We ran rev-vdW-DF2 on Si2Cl6* on Si-terminated tetragonal MoSi2(112) precovered with 16.9 Si*/nm² (cell cross-section 1.24 nm^2) (remark: the surface itself rearranges; the layer rearranges into a lower form than its reference; the layer has a lower arrangement that the search missed) and found that its longest chlorine-silicon bond length in the adsorbate is 2.06 Å and its Si–Si bond length in the adsorbate is 2.38 Å.